monoclinic HfO2, interstitial Co atom (Co_i), total spin moment of 1 μB in the -2 charge state and 0 μB in the -3 charge state by DD-r²SCAN (remark: one charge is never the lowest (negative U); may be a broken-symmetry spin state; such values missed their lab check) → vertical photoionization energy (electron release from charge -3) 1.45 eV